| Formula | Space group | Method | Total magnetic moment per atom [Bohr magnetons per atom] |
|---|---|---|---|
| Ag2SnTe3 | C2/m | r²SCAN+rVV10 | 0.0 |
| 1T-SiTe2 | P-3m1 | r²SCAN+D4 | 0.0 |
| Pb$_2$AgO$_4$ | R$\bar{3}$m, rhombohedral | DFT-r2SCAN | 0.0 |
| Zn$_2$PdCo | P4/mmm, tetragonal | DFT-r2SCAN | 0.4 |
| GaLa$_3$P$_4$ | P2$_1$/m, monoclinic | r²SCAN+rVV10 | 0.0 |
| L21 Co$_2$MnTi | - | DFT-r2SCAN | 1.3 |
| Mn$_3$MoAs$_3$ | Cm, monoclinic | r²SCAN+rVV10 | 1.0 |
| Ga$_2$GeTe$_4$ | C2, monoclinic | r²SCAN+rVV10 | 0.0 |